Simulation summary

beta-silicon nitride (space group P63/m), Os-for-Si substitution (Os_Si), spin magnetic moments of 0 and 1 μB in charge states -2 and -3, respectively
functional: HISS
remark: one charge is never the lowest (negative U); the spin is unsure; such values missed their lab check
relaxation energy (charge -2, from the geometry of charge -3): 1.35 eV
Huang Rhys factor (charge -2, from the geometry of charge -3): 29
effective phonon energy (charge -2, along the -2/-3 configuration coordinate): 42 meV
relaxation energy (charge -3, from the geometry of charge -2): 0.97 eV
Huang Rhys factor (charge -3, from the geometry of charge -2): 22
effective phonon energy (charge -3, along the -2/-3 configuration coordinate): 37 meV

silicon-I, Sn on a lattice site next to a native Si interstitial (Sn_Si–Si_i), spin magnetic moments of 0 and 1 μB in charge states +2 and +1, respectively
functional: HISS
remark: one charge is never the lowest (negative U); such values missed their lab check
relaxation energy (charge +2, from the geometry of charge +1): 0.36 eV
Huang Rhys factor (charge +2, from the geometry of charge +1): 18
effective phonon energy (charge +2, along the +2/+1 configuration coordinate): 20 meV
relaxation energy (charge +1, from the geometry of charge +2): 0.19 eV
Huang Rhys factor (charge +1, from the geometry of charge +2): 9.5
effective phonon energy (charge +1, along the +2/+1 configuration coordinate): 20 meV